With TM, we obtain for MoRh6Ti8W (space group I4/mmm) (remark: doubtful: it includes the strain energy of another functional's geometry) an alloy formation enthalpy from the P4/mmm parent compounds Ti4MoRh3 and Ti4WRh3 of 0.764 meV per atom.